Compound & Symmetry & System & Theory & Remark & Result \\
\hline
baddeleyite-type hafnium(IV) oxide & - & pair made of the copper interstitial and a strontium substitutional on hafnium, charge +2, spin 1/2, about C1 symmetry, nucleus: Sr with 7 O at 2.28 to 2.53 Å, part of the defect, 2.37 Å from the atom with the most spin & PBEsol on HSE06 geometries & - & ⁸⁷Sr quadrupole coupling e²Qq/h -83.5 MHz; spin density integrated over the atom's Voronoi cell 0.019 electrons \\
HfZrO4 & Pc & Sr on Hf's site, polar orthorhombic phase, Hf and Zr in alternate (001) planes, charge -1, spin 1/2, about C1 symmetry, nucleus: Sr with 8 O at 2.32 to 3.06 Å, part of the defect, 2.34 Å from the atom with the most spin & PBEsol on HSE06 geometries & this charge is never the stable one & ⁸⁷Sr quadrupole coupling e²Qq/h -53.8 MHz; spin density integrated over the atom's Voronoi cell 0.021 electrons \\
monoclinic ZrO2 & P21/c & C on O's site next to Sr on Zr's site, charge +1, spin 1/2, on the O site with 3 Zr at a mean 2.09 Å, about C1 symmetry, nucleus: Sr with 6 O at 2.31 to 2.44 Å and 1 C at 2.54 Å, part of the defect, 2.54 Å from the atom with the most spin & PBEsol on HSE06 geometries & this charge is never the stable one & ⁸⁷Sr quadrupole coupling e²Qq/h 82.7 MHz; spin density integrated over the atom's Voronoi cell 0.014 electrons \\
tetragonal strontium titanium trioxide & I4/mcm & ruthenium substitutional on titanium, charge 0, spin 1, about C1 symmetry, nucleus: Sr with 12 O at 2.65 to 2.87 Å, 3.39 Å from the atom with the most spin & DD-PBE0 on HSE06 geometries & some of the distortion may be the host's own; the sign means little, as η is near 1 & ⁸⁷Sr quadrupole coupling e²Qq/h 2.84 MHz \\